Calculated properties

Crystal; Space group; Method; Result
F6K2W; C2/m, no. 12; r²SCAN+U shifted to the HSE06 gap; "refractive index (589 nm, 27° from c) 1.54; refractive index n at 28° from [100] (λ = 589 nm) 1.57; refractive index at 589 nm for light polarized at 4° to b 1.57"
Ag2Cl6Pd; Pnnm, no. 58; r²SCAN shifted to the HSE06 gap; "real part of the refractive index for E ∥ a at 589 nm 2.15; refractive index nb at 589 nm 2.77; refractive index n in the crystallographic c direction at λ = 589 nm 3.33"
MgSn3Zr5; P6_3/mcm, no. 193; r2SCAN; "nearest-neighbour Mg–Zr distance 2.94 Å; nearest-neighbour Zr–Sn distance 2.95 Å; nearest-neighbour spacing d(Zr–Zr) 2.99 Å"
Ba3Nb2O9V; P-3m1, no. 164; r²SCAN+U; "C11 274 GPa; C12 83.2 GPa; C13 81.8 GPa; C33 275 GPa; C44 95.7 GPa; C14 -1.2 GPa"
SiTeY2; R-3m, no. 166; r²SCAN+rVV10; "ε2^inter(0.5 eV) 11; ε2^inter(0.75 eV) 11; ε2^inter(1 eV) 13; ε2^inter(1.25 eV) 15; ε2^inter(1.5 eV) 14; ε2^inter(2 eV) 11"
LiAgC2; P-6m2; r2SCAN; "Pugh's ratio B/G 2.27; longitudinal sound velocity vL 4.45 km s⁻¹; S-wave velocity VS 2.35 km s⁻¹; average sound speed v_avg 2.62 km s⁻¹; TD 307 K; minimum lattice thermal conductivity 0.79 W/(m·K)"
Ir3LaSi7; R-3c, no. 167; r2SCAN; formation enthalpy -0.70 eV atom⁻¹
Ga2NiSe4; P-3m1, no. 164; r²SCAN+rVV10; formation enthalpy -0.61 eV atom⁻¹
C2H12F6N2O6P2U2; P-1, no. 2; r²SCAN+rVV10; "nearest-neighbour N–H distance 1.03 Å; nearest-neighbour H–C distance 1.09 Å; nearest-neighbour H–P distance 1.40 Å; nearest-neighbour P–O distance 1.53 Å; nearest-neighbour H–F distance 1.95 Å; nearest-neighbour U–F distance 2.18 Å"
hcp Y; P6_3/mmc, no. 194; r2SCAN; "ε2^inter(0.5 eV) 20; ε2^inter(0.75 eV) 27; ε2^inter(1 eV) 28; ε2^inter(1.25 eV) 23; ε2^inter(1.5 eV) 23; ε2^inter(2 eV) 20"
DyGaNi; Pnma, no. 62; r2SCAN; "Dy 5d PDOS per atom integrated over occupied states 2.2; normalized first moment of the occupied Dy 5d projected density of states about EF -2.46 eV; Ni 3d PDOS per atom integrated over occupied states 8.8; normalized first moment of the occupied Ni 3d projected density of states about EF -1.88 eV; Ga 4s PDOS per atom integrated over occupied states 1.2; normalized first moment of the occupied Ga 4s projected density of states about EF -6.70 eV"
Br6InLiPb2; R3, no. 146; r²SCAN+rVV10; "effective mass of electrons in the (001) plane 0.92 mₑ; electron effective mass along c 1.0 mₑ"